optB88-vdW//r2SCAN+rVV10 run on amorphous Si3N4 with 4.3 NH2 and 4.3 NH per nm², reaction PhSH → SPh* + H* (by S-H scission, opening one of the surface's Si-N bonds; PhSH = benzenethiol), 1.16 nm² cell (remark: not checked against measurements; its edge-sharing tetrahedra may be unusually reactive; one patch of a glass that a learned potential made; the slab has a lower form) finished: ΔE_rxn (separated reactants → adsorbed products, surface annealed) = -0.82 eV
rev-vdW-DF2//r2SCAN+rVV10 run on bare Ru(0001) surface, reaction Ru(dmbd)(CO)3 → Ru(dmbd)(CO)2* + CO* (Ru(dmbd)(CO)3 = tricarbonyl(2,3-dimethylbutadiene)ruthenium) at a full inhibitor layer of pyridine (bound by pyridine → pyridine*; 2.5 per nm²), less one molecule per cell,, 1.57 nm² surface unit cell (remark: not checked against measurements) finished: E(adsorbed products) − E(separated reactants) = -3.75 eV
rev-vdW-DF2//r2SCAN+rVV10 run on bare Cu(111) surface, reaction Hf(MeCp)2Me(OMe) → Hf(MeCp)2(OMe)* + Me* (Hf(MeCp)2Me(OMe) = methoxo(methyl)bis(methylcyclopentadienyl)hafnium) at a full inhibitor layer of aniline (bound by aniline → C6H6N* + ½ H2; 5.4 per nm²), less one molecule per cell,, 1.48 nm² surface unit cell (remark: not checked against measurements; a surface atom is drawn up, over an unknown barrier) finished: E(adsorbed products) − E(separated reactants) = 1.43 eV
rev-vdW-DF2//r2SCAN+rVV10 run on amorphous TiO2 surface with an OH density of 4.1 nm⁻², reaction O-H* + MoF6 → O-MoF5* + HF (with that O pulled off the surface in the product's settled form), 1.46 nm² surface unit cell (remark: not checked against measurements; one patch of a glass that a learned potential made) finished: E(adsorbed products) − E(separated reactants) = -0.12 eV, ΔE_rxn (separated reactants → separated products) = 0.22 eV, ΔE_rxn (separated reactants → separated products, surface annealed) = -0.58 eV, by-product desorption energy = 0.35 eV
rev-vdW-DF2 run on reaction cyclo[CH(SiI)CHCHCHCH]* → cyclo[CH(Si)CHCHCHCH]* + I* on Si-terminated hexagonal MoSi2(10-11) (remark: not checked against measurements; the surface itself rearranges) finished: reaction energy at infinite separation of the adsorbed species = -0.53 eV
optB88-vdW//r2SCAN+rVV10 run on bare W(110) surface, reaction MoCl5 → MoCl4* + Cl* at a full inhibitor layer of trimethoxy(propyl)silane (bound by Si(nPr)(OMe)3 → SiC5H13O2* + CH2O* + ½ H2; 2.0 per nm²), 1.48 nm² surface unit cell (remark: not checked against measurements; the reference layer relaxed to a lower form) finished: E(adsorbed products) − E(separated reactants) = -1.86 eV
optB88-vdW//r2SCAN+rVV10 run on amorphous MoO3 with 4.1 OH per nm² (a model of molybdenum's native oxide), reaction O-H* + MoCl5 → O-MoCl4* + HCl at a full inhibitor layer of ethanol (bound by EtOH + OH* → C2H5O* + H2O; 3.4 per nm²), 1.46 nm² cell (remark: not checked against measurements; one patch of a glass that a learned potential made) finished: ΔE_rxn (separated reactants → separated products) = -0.23 eV
r2SCAN+rVV10//rev-vdW-DF2 run on elementary step CHNH* + * → CNH* + H* on Mo5Si3(110) with Si termination (remark: not checked against measurements) finished: reaction energy at infinite separation of the adsorbed species = 0.39 eV
r2SCAN on r2SCAN+rVV10 geometries run on amorphous Si2N2O, reaction Si-N + NH3 → Si-NH2 + H-N of one molecule with one Si-N bond, at one 1.72 Å bond picked as typical, with the attacked Si bonded to 4 N, and the leaving N to 3 Si at angles of 118° and 128° to the bond (remark: the same calculation in r2SCAN+rVV10 missed its lab check on reaction energies; a learned potential made the glass; other bonds change too; the attacked bond doesn't fully break) finished: ΔE_rxn (vs. free molecule + empty glass, negative = favourable) = 1.68 eV
HSE06-D3(BJ)//r2SCAN+rVV10 with a ωB97M-V cluster correction run on Si(100)-(2×1):Cl with one Cl on each dimer atom, etch step (*Si)SiCl3 + *Si-Cl → *Si-*Si + SiCl4(g), where the two that stay were already bonded before the step (SiCl4 leaving, with a neighbour's Cl; once the site has reacted with 2 HCl), surface unit cell of 1.18 nm² (remark: r2SCAN+rVV10 missed its lab check on desorption; includes the strain of a crowded layer) finished: overall reaction energy to the desorbed products = 1.26 eV, E_des of the gaseous product = 0.47 eV
optB88-vdW//rev-vdW-DF2 run on the reaction MoO2Cl2* + B* → MoO2Cl* + BCl* on Mo(110) (remark: this method puts whole depositions too far uphill) finished: reaction energy at infinite separation of the adsorbed species = 0.28 eV
rev-vdW-DF2 run on the reaction CH2NH2* → CHNH2* + H* on N-terminated ε-TaN(10-11) (remark: not checked against measurements) finished: reaction energy at infinite separation of the adsorbed species = -0.55 eV
optB88-vdW//rev-vdW-DF2 run on Ir(CH2CHCH2)3* dissociation to Ir(CH2CHCH2)2(CH2CHCH)* + H* on the IrAl(110) surface exposing both Al and Ir (remark: this method puts whole depositions too far uphill) finished: reaction energy at infinite separation of the adsorbed species = -2.37 eV
r2SCAN+rVV10//rev-vdW-DF2 run on reaction Ti(CH3CH(CH3)O)3(NH2)* → Ti(CH3CH(CH3)OH)(CH3CH(CH3)O)2(NH)* on N/Ti-terminated TiN(100) (remark: this method puts whole depositions too far uphill) finished: reaction energy at infinite separation of the adsorbed species = 1.78 eV
r2SCAN+rVV10//rev-vdW-DF2 run on cyclo[CCHCHCHCHCH](ads) → CHCHCHCHCHC(ads) on Ni(111) (remark: not checked against measurements) finished: reaction energy at infinite separation of the adsorbed species = 0.04 eV
r2SCAN+rVV10 run on hydrogenated amorphous SiCN with 39 atomic percent hydrogen (simulated as Si36N22C28H54), reaction Si-CH3 + HBr → Si-Br + CH4 of one molecule with one Si-CH3 bond, scission of one 1.87 Å bond chosen for its low-lying transition state, with 1 N and 3 C around the attacked silicon and 3 H and 1 Si around the leaving carbon, whose other bonds lie 111°, 111° and 112° from it (remark: this method missed its lab check on reaction energies; the glass is a bond-switching model) finished: reaction energy E_rxn (w.r.t. the isolated molecule and bare glass, by-product outgassed, negative if downhill) = -1.34 eV
r2SCAN+rVV10//rev-vdW-DF2 run on the reaction CH2OH* → HCHO* + H* on Al/Co-terminated CoAl(110) (remark: not checked against measurements; the slab's lower magnetic state isn't used) finished: reaction energy at infinite separation of the adsorbed species = -1.13 eV
rev-vdW-DF2 run on the reaction CH3CHCH2* → CH3CHCH* + H* on Al-terminated γ-TiAl(110) (remark: not checked against measurements) finished: reaction energy at infinite separation of the adsorbed species = -0.58 eV
HSE06-D3(BJ)//r2SCAN+rVV10 run on alpha-cristobalite SiO2 (101) surface, single silanol coverage 4.9 /nm², reaction O-Zr(NMe2)3* → O-Zr(NMe2)(NMeCH2)* + HNMe2 (hydrogen transfer between ligands; following O-H* + Zr(NMe2)4 → O-Zr(NMe2)3* + HNMe2; the grafted Zr is bonded to one O and one OH of the surface), surface cell area 1.63 nm² (remark: not checked against measurements; other bonds change too) finished: reaction energy ΔEr to the isolated products = 0.93 eV, surface reaction energy excluding product desorption = 0.31 eV, product desorption energy = 0.62 eV
r2SCAN+rVV10//rev-vdW-DF2 run on CH2CHCH2O(a) → CH2CHCHO(a) + H(a) on the Rh(111) facet (remark: not checked against measurements; the slab's lower magnetic state isn't used) finished: reaction energy at infinite separation of the adsorbed species = -0.76 eV
optB88-vdW//rev-vdW-DF2 run on dissociation of adsorbed SiN into adsorbed N and Si on Al-terminated RuAl(100) (remark: not checked against measurements) finished: reaction energy at infinite separation of the adsorbed species = 0.29 eV
optB88-vdW//rev-vdW-DF2 run on surface reaction Co(cyclo[C(CHCH3)CHCHCHCH])(ads) → Co(ads) + cyclo[C(CHCH3)CHCHCHCH](ads) on CoSi2(111) (Si termination) (remark: this method puts whole depositions too far uphill) finished: reaction energy at infinite separation of the adsorbed species = 0.84 eV
rev-vdW-DF2 run on surface decomposition of CH2CC* to CHCC* + H* on the Al termination of θ-CuAl2(001) (remark: not checked against measurements; the surface itself rearranges) finished: reaction energy at infinite separation of the adsorbed species = 0.61 eV
HSE06-D3(BJ)//r2SCAN+rVV10 run on amorphous Al2O3 surface with an OH density of 7.2 nm⁻², reaction MoCl5 → MoCl4* + Cl* at a full inhibitor layer of acetic acid (bound by AcOH + OH* → C2H3O2* + H2O; 5.4 per nm²), less one molecule per cell,, 1.11 nm² surface unit cell (remark: not checked against measurements; one patch of a glass that a learned potential made; the reference layer relaxed to a lower form; the slab has a lower form) finished: E(adsorbed products) − E(separated reactants) = 1.14 eV